Ti6N5 (space group P63/mcm), (10-12) surface
functional: DFT-r2SCAN
surface energy: 2.35 J/m²

CaTiTeO6 (space group P312), (11-22) surface
functional: DFT-r2SCAN
surface energy: 1.00 J/m²

chalcopyrite InGaP2
functional: DFT-r2SCAN
binding energy of a hydrogen-like donor: 9.6 meV
orbital radius of a hydrogen-like donor: 61.4 Å
static permittivity that screens a point charge: 12.2

Ni2Ga3 (space group P3m1)
functional: DFT-r2SCAN
net moment: 0.00 μB per atom

Nb4Ni3Ge7 (space group F222), (1 0 0) slab, slab: large
functional: DFT-r2SCAN
adsorption energy of H by r2SCAN: -0.58 eV
adsorption energy of N by r2SCAN: 0.02 eV
adsorption energy of H less that of N by r2SCAN: -0.60 eV

Mn4VS5 (space group I4/m)
functional: r2SCAN+rVV10
density: 4.27 g/cm³
energy above competing phases: 30 meV/atom
cohesive energy: 4.54 eV/atom

Sr4As2S (space group I-42d)
functional: DFT-r2SCAN
shear modulus: 24 GPa
Young's modulus: 59 GPa

LaTa2O6 (space group R32)
functional: DFT-r2SCAN
energy of formation: -3.25 eV per atom

NiZr2Te4 (space group C2/m), (0 0 1) slab, slab: large
functional: RPBE
adsorption energy of H by RPBE: 0.84 eV
adsorption energy of CO by RPBE: -0.52 eV
adsorption energy of H less that of CO by RPBE: 1.37 eV

BeGa23Nb5PO48 (space group Cm)
functional: r2SCANh
energy of formation: -2.25 eV per atom

AgBiP2S6 (space group P21)
functional: r2SCAN+rVV10
shear modulus: 18 GPa
Young's modulus: 46 GPa

CsAlTe2 (space group C2/c), (1 3 0) slab
functional: DFT-r2SCAN
surface energy: 0.14 J/m²

Zr16TlPbC8Te6 (space group Amm2)
functional: DFT-PBEsol
net moment: 0.00 μB per atom

Ca2GeS3 (space group P-3m1)
functional: r2SCAN+rVV10
calculated band gap: 2.11 eV

EuBi6Ge5Te15 (space group P31m)
functional: r2SCAN+rVV10
remark: the magnetic order is undecided
largest atomic moment: 6.84 μB
magnetisation: 0.09 T
lead of parallel spins over the best other order: 0.0 meV per magnetic atom

Hf3TiC4 (space group R-3m)
functional: DFT-r2SCAN
volume: 11.9 Å³ per atom